Computed values

- theta-Al2O3 (C2/m), F on O's site next to F on O's site, charge -1, spin 1/2, on the O site with 3 Al at a mean 1.83 Å and the O site with 3 Al at a mean 1.79 Å, about C1 symmetry, nucleus: Al with 5 O at 1.88 to 2.04 Å, 2.86 Å from the atom with the most spin: DFT-HSE06 (remark: the isotropic part lacks core polarization) aluminum-27 A-tensor principal value closest to zero 538 MHz, principal ²⁷Al hyperfine coupling of second-largest magnitude 538 MHz, principal ²⁷Al hyperfine coupling of largest magnitude 599 MHz